ordered Sn₀.₅Ge₀.₅F₃ in #15 | HSE06 hybrid DFT | theoretical least direct gap 5.86 eV | theoretical band gap with spin-orbit coupling 5.82 eV | theoretical least direct gap with spin-orbit coupling 5.82 eV
YbSiF7 in P21 | HSE06 hybrid DFT | theoretical least direct gap 6.27 eV
CsAgSeBr₆ in #149 | r2SCAN+rVV10 | formation energy -0.6 eV/atom
ZrRh₄Zn₂In in #123 | r2SCAN meta-GGA | absorption of a small sphere in water (400 to 700 nm) 12 μm²/μm³ | absorption of a small sphere in water (700 to 1350 nm) 4.6 μm²/μm³
cadmium thiogermanate (Cd₄GeS₆) in #9 | r2SCAN meta-GGA | field gradient Vzz (Ge) 1.98 ×10²¹ V/m² | field gradient's asymmetry (Ge) 0.74 | quadrupole coupling size (Ge) 9.39 MHz | highest NQR line (Ge) 1.49 MHz
YBiWO₆ in #163 | r2SCAN meta-GGA | mean Bader charge (Y) 2.25 e | mean Bader charge (Bi) 2.08 e | mean Bader charge (W) 3.12 e | mean Bader charge (O) -1.24 e
K₆Fe₃Br₁₄ in #1 | r2SCAN+U+rVV10 | magnetisation 0.095 T
Ce₂PmSm₃N₆ in #12 | r2SCAN meta-GGA | resistivity times mean free path along worst axis 44.3 ×10⁻¹⁶ Ω m²